Calculated properties

[HSEsol+SOC] CoPtPd₂Si₅ (P3m1): density of states N(E) averaged over approximately EF ± 0.2 eV = 0.277 states/eV per atom
[mBEEF] Nb₂CoAl₃ (Cmmm): density of states N(E) averaged over approximately EF ± 0.2 eV = 0.526 states/eV per atom, spin polarization near EF = -19.59 %, max. atomic spin moment ms = 1.619 Bohr magnetons
[LDA] Ta3Os (Pm-3n), +0.75% uniaxial strain along [110]: density of states N(E) averaged over approximately EF ± 0.2 eV = 0.595 states/eV per atom
[GAM] RuNi3Cu2 (P3m1): density of states N(E) averaged over approximately EF ± 0.2 eV = 1.234 states/eV per atom, spin polarization near EF = -45.84 %, max. atomic spin moment ms = 0.713 Bohr magnetons
[HSE] Co3Rh5 (P4/mmm): density of states N(E) averaged over approximately EF ± 0.2 eV = 0.529 states/eV per atom, spin polarization near EF = -48.42 %, max. atomic spin moment ms = 2.308 Bohr magnetons
[r2SCAN+D3(BJ)] Ga₄NAs₃ (P3m1): density of states N(E) averaged over approximately EF ± 0.2 eV = 0.059 states/eV per atom
[r²SCAN] Zr₃Ti₂VNi₂ (C2): density of states N(E) averaged over approximately EF ± 0.2 eV = 1.142 states/eV per atom
[WC] K2In (P6/mmm): density of states N(E) averaged over approximately EF ± 0.2 eV = 0.683 states/eV per atom, ⟨vF⟩ = 3.563 10⁵ m/s
[GGA-PBEsol] Ti₇AlN₂ (Fm3̄m): density of states N(E) averaged over approximately EF ± 0.2 eV = 0.994 states/eV per atom, Hill shear modulus = 82.62 GPa, Young's modulus E in the Hill approximation = 214.0 GPa, C11 = 284.8 GPa, C12 = 118.4 GPa, C44 = 82.26 GPa
[LDA] RuNiPtAl (F4̄3m): density of states N(E) averaged over approximately EF ± 0.2 eV = 1.446 states/eV per atom, ⟨vF⟩ = 1.627 10⁵ m/s
[r²SCAN] In7Bi2 (P-31m) (remark: doubtful): density of states N(E) averaged over approximately EF ± 0.2 eV = 0.466 states/eV per atom
[r²SCAN] LaCuZnGe2 (I-4m2), on the lattice of SrCuZnGe2: density of states N(E) averaged over approximately EF ± 0.2 eV = 0.422 states/eV per atom
[GGA-PBEsol] BeCu4S5 (R3m), -1% biaxial strain in the (11-20) plane: density of states N(E) averaged over approximately EF ± 0.2 eV = 0.626 states/eV per atom, energy difference ΔE with respect to the unstrained lattice = 1.524 meV atom⁻¹, mean in-plane normal stress in the tension-positive convention = -1.313 GPa
[GGA-PBEsol] ordered TiGa₀.₇₅Al₀.₂₅ (Pmm2), lattice parameters set to Zr₄Ga₃Al values: density of states N(E) averaged over approximately EF ± 0.2 eV = 0.953 states/eV per atom, Hill shear modulus = 35.12 GPa, Young's modulus E in the Hill approximation = 85.56 GPa, Poisson's ratio (Hill) = 0.218, longitudinal wave speed cL in a polycrystal = 4.563 km/s, transverse acoustic velocity vT in polycrystalline form = 2.740 km/s
[WC] Zr2V3Cr (R-3m): density of states N(E) averaged over approximately EF ± 0.2 eV = 1.402 states/eV per atom
[HSE12s] Pt₄Zr₄CN (C2/m): density of states N(E) averaged over approximately EF ± 0.2 eV = 0.556 states/eV per atom
[r²SCAN] Pb₂CGe (R3m), [0001] axis strained by +1.5%, remaining dimensions unchanged: density of states N(E) averaged over approximately EF ± 0.2 eV = 0.240 states/eV per atom, ⟨vF⟩ = 5.761 10⁵ m/s, energy difference ΔE with respect to the unstrained lattice = 1.761 meV atom⁻¹, stress along the uniaxial loading direction (positive for tension) = 1.602 GPa
[GGA-PBEsol] PdSn3 (Pmmn) (remark: doubtful: the k-mesh, or the interpolation on it, may be too coarse): density of states N(E) averaged over approximately EF ± 0.2 eV = 0.455 states/eV per atom
[r²SCAN] Ni₄AuIn (C2/m): density of states N(E) averaged over approximately EF ± 0.2 eV = 1.197 states/eV per atom
[r²SCAN] Bi₂PS (R3̄m) (remark: doubtful): density of states N(E) averaged over approximately EF ± 0.2 eV = 0.443 states/eV per atom
[HSE] δ′-niobium mononitride (P6₃/mmc), 1.5 GPa, relaxed from the NiAs prototype: density of states N(E) averaged over approximately EF ± 0.2 eV = 0.193 states/eV per atom, ⟨vF⟩ = 5.594 10⁵ m/s
[WC] ZrAgGe (I4/mmm): density of states N(E) averaged over approximately EF ± 0.2 eV = 0.285 states/eV per atom
[AM05] W₂Ta₃Ni (Cm), lattice parameters set to W₂Mo₃Ni values: density of states N(E) averaged over approximately EF ± 0.2 eV = 0.852 states/eV per atom
[GGA-PBEsol] AgPd₂Zn (P4/mmm), input structure: Cmmm, No. 65: density of states N(E) averaged over approximately EF ± 0.2 eV = 0.194 states/eV per atom, ⟨vF⟩ = 7.548 10⁵ m/s, relative energy vs. the Fm3̄m polymorph = 9.31 meV atom⁻¹, Poisson's ratio (Hill) = 0.374, longitudinal wave speed cL in a polycrystal = 4.488 km/s, transverse acoustic velocity vT in polycrystalline form = 2.010 km/s
[GGA-PBEsol] YMnNiGe₂ (I4̄m2): density of states N(E) averaged over approximately EF ± 0.2 eV = 0.832 states/eV per atom, spin polarization near EF = -3.23 %, max. atomic spin moment ms = 2.776 Bohr magnetons
[optPBE-vdW] YCrFeCoC (Pmmm), -4.5% isotropic strain within the (001) plane: density of states N(E) averaged over approximately EF ± 0.2 eV = 0.793 states/eV per atom, spin polarization near EF = -23.17 %, max. atomic spin moment ms = 1.139 Bohr magnetons
[GGA-PBEsol] Cs₂NaTiCl₆ (Fm3̄m) (remark: doubtful: the average over energy may be far from the value at the Fermi level itself, and can even change the other way): density of states N(E) averaged over approximately EF ± 0.2 eV = 0.733 states/eV per atom
[GGA-PBEsol] WCo₃Si₅ (I4̄m2), +1.6% isotropic strain within the (001) plane: density of states N(E) averaged over approximately EF ± 0.2 eV = 0.282 states/eV per atom, energy difference ΔE with respect to the unstrained lattice = 6.268 meV atom⁻¹, mean in-plane normal stress in the tension-positive convention = 4.852 GPa
[r²SCAN] MnCoB2 (Pmc21): density of states N(E) averaged over approximately EF ± 0.2 eV = 0.373 states/eV per atom, spin polarization near EF = -52.27 %, max. atomic spin moment ms = 2.191 Bohr magnetons
[r²SCAN] SrLaZn₂Si₂ (P3̄m1), (0001) in-plane biaxial strain of +2.25%, no out-of-plane cell relaxation: density of states N(E) averaged over approximately EF ± 0.2 eV = 0.375 states/eV per atom, energy difference ΔE with respect to the unstrained lattice = 12.59 meV atom⁻¹, mean in-plane normal stress in the tension-positive convention = 3.800 GPa
[HSE] La3Cd2Sn4 (C2/m): density of states N(E) averaged over approximately EF ± 0.2 eV = 0.364 states/eV per atom
[GGA-PBEsol] Ni3Te4 (C2/m), at 4.5 GPa: density of states N(E) averaged over approximately EF ± 0.2 eV = 0.537 states/eV per atom